Simulation summary

Ca3Ga2As2S2 [R-3m], S vacancy by the study of a defect (r²SCAN, against HSE06's band edges) => formation energy of the defect with the Fermi level at mid-gap, under growth conditions that favour it 2.22 eV
monoclinic lithium iridate (Li2IrO3) [#11], (001) surface plane by PET-MAD => ΔE_ads of undissociated H2O (relaxed and computed with an ML potential) -0.94 eV
monoclinic Cd3Cu8GaGdGe3Se12Te4 [#8] by r²SCANh => volume 24 Å³ per atom
hexagonal CaGd3LuO13Si3 [#173] by HSE06 hybrid DFT => computed E_gap 6.3 eV
orthorhombic aluminium selenide (Al2Se3) [#36], (110) surface plane by r2SCAN meta-GGA => E_vac − E_VBM 6.6 eV
hexagonal BaGeO9Si3 [#188] by HSE06 hybrid DFT => computed E_gap 6.0 eV
tetragonal Al3Co9Ti4 [#139] by r2SCAN meta-GGA => magnetic moment 0.6 Bohr magnetons per atom
BeB2C2 [Pmmn] by GW (G0W0@r²SCAN) => computed E_gap 1.4 eV
Cd15PdTe15 [Pmn21] by r2SCAN meta-GGA => magnetic moment 0.0 Bohr magnetons per atom
Co2MoAl [Fm-3m], (331) surface by r2SCAN meta-GGA => specific surface energy 2.8 J m-2
antiperovskite Ca3OSn by HSE06 hybrid DFT => computed E_gap 0.3 eV
AlB12C6N10 [Amm2] by r2SCAN meta-GGA => formation enthalpy -0.9 eV per atom